When Li2InAsS4 (space group I-42m) is calculated with PET-MAD-S 1.6 (machine-learned potential), the ΔE_f is -0.74 eV/atom.
We ran DFT (r2SCAN) on ZnIn2SnSb4 (zinc indium tin antimonide) (space group I-42m) and found that its ΔE_f is -0.17 eV/atom.
When the Sc-Pd-In compound ScPdIn (space group Cmcm) is calculated with SCAN (remark: doubtful: it includes the strain energy of another functional's geometry), the ΔE_f is -0.82 eV/atom.
We ran DFT (PBEsol) on CaPdAuP2 (calcium palladium gold phosphide) (space group I-4m2) and found that its ΔE_f is -0.69 eV/atom.
We ran vdW-DF-cx on the V-Rh-Ir compound VRh2Ir (space group Ama2) (remark: doubtful: it includes the strain energy of another functional's geometry) and found that its ΔE_f is -0.45 eV/atom.
When PtRh4Ti5 (space group P4/mmm) is calculated with DFT (r2SCAN), the ΔE_f is -0.80 eV/atom.
When ordered Cd0.6Zn0.4Se0.4Te0.6 (space group R3m) is calculated with DFT (LDA) (remark: doubtful: it includes the strain energy of another functional's geometry), the ΔE_f is -0.44 eV/atom.
We ran DFT (PBEsol) on InAlSe3 (indium aluminum selenide) (space group R3c) and found that its ΔE_f is -0.62 eV/atom.
We ran DFT (PBEsol) on the Ba-Al-Ga compound BaAl2Ga2 (space group I4/mmm) and found that its ΔE_f is -0.41 eV/atom.
When ordered AgAl0.5Ga0.5STe (space group P1) is calculated with hybrid DFT (HSE06), the ΔE_f is -0.57 eV/atom.
We ran hybrid DFT (HSE06) on Ba2ZnCdSn2 (space group C2/m) and found that its ΔE_f is -0.61 eV/atom.
When Sb2AsS2 (space group C2/m) is calculated with rVV10, the ΔE_f is -0.27 eV/atom.